Calculated properties

We ran RPBE on the orthorhombic Ac₂NiN (010) surface (space group Cmcm) and found that its DFT (RPBE) adsorption energy for C* is 2.42 eV.

When the orthorhombic Li₂PdGeO₄ (001) surface (space group Pnnm) is calculated with r2SCAN, the surface energy is 0.7 J/m².

When trigonal Ti₆N₇ (space group P-3m1) is calculated with r2SCAN+rVV10, the formation energy per atom is -1.8 eV/atom.

We ran r2SCAN on orthorhombic Mg₂Pt₅ (space group Ibam) and found that its calculated density is 14.94 g/cc, its E_compound − E_competing phases is 170 meV/atom, its cohesive energy E_c is 5.04 eV/atom and its electronic DOS g(E_F) is 0.65 per eV per atom.

When the (10-14) surface of Pd3S2 (space group R32) is calculated with RPBE, the surface energy is 0.3 J/m².

We ran r2SCAN's bands with HSE06's correction to the gap (with spin-orbit coupling) on SrSnTe2 (space group Pm) (temperature: 300, doping: 20) and found that its calculated bandgap including spin-orbit coupling (negative if the bands overlap) is 0.77 eV.

When Tm3Bi13O24 (space group P1) is calculated with r2SCAN, the average volume per atom is 16 Å^3/atom.

We ran r2SCAN on the (113) surface of Mg3Ru(SO4)4 (space group C2/m) (remark: may be polar) and found that its surface energy is 0.8 J/m².

When cubic V₄Mn₃Co (space group Im-3m) is calculated with r2SCAN, the magnetization M is 0.2 μB per atom.

We ran a fit to the RPA's screening (on r2SCAN's bands) on monoclinic Hg₅Cd₅Se₄S₆ (space group P2) and found that its range-separation parameter μ is 1.18 Å⁻¹.

We ran r2SCAN on a (114)-oriented surface of tetragonal SrCa₄O₄(O₂) (space group I4/mmm) and found that its surface energy is 0.9 J/m².

We ran r2SCAN on the (111) surface of Lu3Bi5O12 (space group I-43m) and found that its surface energy is 0.8 J/m².

When monoclinic Ni₆CdZnB₄ (space group Cm) is calculated with r2SCAN, the incompressibility is 197 GPa.

We ran r2SCAN on monoclinic RuTaO₅ (space group P2/c) and found that its incompressibility is 152 GPa.

When orthorhombic BaCd₁₈Zn₁₇Se₃₆ (space group Fmm2) is calculated with HSEsol, the calculated band gap is 1.8 eV.

When tetragonal BeGeSb₂ (space group I-42d) is calculated with r2SCAN+rVV10, the magnetization M is 0.0 μB per atom.

When Ga2SiS2 (space group P-3m1) is calculated with r2SCAN+D4, at 300 K with vibrations, the equilibrium volume at 300 K (r2SCAN + phonons) is 21.65 Å^3/atom.

We ran HSE06 on monoclinic Li₂GdSiN₃ (space group C2/m) and found that its calculated band gap is 3.1 eV.

We ran r2SCAN on cubic LiTa₃N₄ (space group Pm-3m) and found that its formation energy per atom is -1.2 eV/atom.

When hexagonal Al₂SiB₂ (space group P6₃cm) is calculated with r2SCAN, the average volume per atom is 12 Å^3/atom.

When rock-salt ZnO (space group Fm-3m) is calculated with r2SCANh, the magnetization M is 0.0 μB per atom. Measurements on ZnO (P63mc) find a saturation moment per atom of 0.0045 μB (298 K, defect-induced, 480 nm sputtered oxygen-tuned film; thicker films diamagnetic, SQUID magnetometry).

When a neutral missing O atom in rhombohedral Ni₇Ti₉O₂₄ (space group R3) is calculated with r2SCAN, the change in net spin moment caused by a single vacancy is 0.01 μ_B.

We ran HSE06 on 10H-zinc sulfide and found that its calculated E_g (direct) is 3.29 eV, its calculated density is 4.05 g/cc and its E_compound − E_competing phases is -604 meV/atom. When ZnS (sphalerite, F-43m) is measured, the band gap is 3.6 eV. When ZnS (wurtzite, P63mc) is measured, the density is 4.1 g/cm³ (synthetic).

When Cs8Li4Ga3AlAs8 (space group C2) is calculated with HSE06+D3, the average volume per atom is 26 Å^3/atom.